MnNb12O11 [I4/mmm] was studied in r²SCAN, where its volume equals 13.0 Å³/atom. The (010) surface of V2(CN2)N2 [Cmc21] was studied in r²SCAN, where its work function equals 5.34 eV. PtSi₂O₆ [P1̄] was studied in r²SCAN, where its density equals 4.70 g/cm³, its energy above competing phases equals 39 meV/atom and its cohesive energy equals 5.75 eV/atom. SrTiO [C2/m] was studied in r²SCAN, where its net magnetic moment equals 0.03 μB/atom. Within spin-polarised G₀W₀@r2SCAN (with r2SCAN+U's spin-orbit coupling added), α-quartz-type iron(III) phosphate (start: r²SCAN) is found to have a band gap by G0W0 from r2SCAN with spin-orbit coupling of 4.50 eV, a splitting of the conduction edge between the spins by G0W0 from r2SCAN with spin-orbit coupling of 0.00 eV and a margin from the conduction edge up to the lowest empty d level by G0W0 from r2SCAN with spin-orbit coupling of 0.00 eV. InSnBSe₅ [P1̄] was studied in r2SCAN+rVV10, where its volume equals 25.2 Å³/atom. Ba₂Nd₂Cu₂Ti₂O₁₁ [P4/mmm] was studied in HSE (remark: 4f levels left out), where its computed least direct gap equals 3.35 eV. Within r²SCAN, Rb₂CuVO₄ [P2₁/c] is found to have a density of 3.89 g/cm³, an energy above competing phases of 50 meV/atom and a cohesive energy of 4.72 eV/atom. Within r²SCAN, RbLi(NO₃)₂ [P2₁] is found to have a volume of 14.4 Å³/atom. Within HSE, Ba₂BeN₂ [C2/m] is found to have a computed least direct gap of 1.74 eV. Within r²SCAN, Hf₅Nb₃ [C2/m] is found to have a volume of 20.7 Å³/atom. Within r2SCAN+U+rVV10, BiCo₂GaO₅ [Pca2₁] is found to have a net magnetic moment of 0.00 μB/atom. CaBe₅P₄ [P2₁/c] was studied in r²SCAN, where its bulk modulus equals 87 GPa. Within r²SCAN, the (110) surface of Co2FeGa [Fm-3m] is found to have a work function of 4.69 eV. Cu2Au4O3 [Pm] was studied in r²SCAN, where its volume equals 13.4 Å³/atom. Co₂NbTe₆ [R3m] was studied in r2SCAN+rVV10 (remark: the magnetic order is undecided), where its net magnetic moment equals 0.08 μB/atom. Within HSE, C₆Te₂F₁₂ [P2₁/c] is found to have a computed band gap of 2.99 eV. The (100) surface of NaCaNi2Ti8N12 [C2/m] was studied in r²SCAN, where its surface energy equals 0.84 J/m2. NiScRhO₅ [P2₁/c] was studied in HSE, where its computed least direct gap equals 0.83 eV and its density equals 6.03 g/cm³. zinc zirconate (ZnZrO₃) [R3m] was studied in r²SCAN, where its formation energy equals -2.75 eV/atom. MgB12H9 [P1] was studied in r²SCAN, where its volume equals 11.8 Å³/atom. LaLuMgIn [F4̄3m] was studied in r²SCAN, where its shear modulus equals 27 GPa and its Young's modulus equals 69 GPa. Within r²SCAN, ZrTiCrMn₃ [P6₃mc] is found to have a largest atomic moment of 2.98 μB, a magnetisation of 0.47 T and a size of the spin polarisation at Fermi level of 3 %. Ni2NbO5 [Pbcn] was studied in r2SCAN+U, where its density equals 5.68 g/cm³ and its energy above competing phases equals 21 meV/atom. BaFe₂TiO₆ [R3m] was studied in r2SCAN+U, where its volume equals 12.0 Å³/atom. barium cuprate (BaCuO₂) [C2] was studied in r2SCAN+U, where its formation energy equals -1.64 eV/atom. Within r2SCAN+rVV10, a (0001)-oriented LiBiPo₂ surface [R3̄m] is found to have a surface energy of 0.32 J/m2. Within r²SCAN, CaCdVO₃Te [P2₁/m] is found to have a volume of 19.9 Å³/atom. Sc2Sn2O5 [Pc] was studied in r2SCAN+rVV10, where its volume equals 14.6 Å³/atom. Within r2SCAN+rVV10, Li₅MgSbTe₂ [P3̄m1] is found to have a formation energy of -1.01 eV/atom. Within r2SCAN+rVV10, Ag22Cd14Zn8S9 [P-4m2] is found to have a density of 7.88 g/cm³ and an energy above competing phases of 41 meV/atom. LiCrTe₂ [Fd3̄m] was studied in HSE (remark: without spin-orbit coupling), where its computed band gap equals 0.23 eV.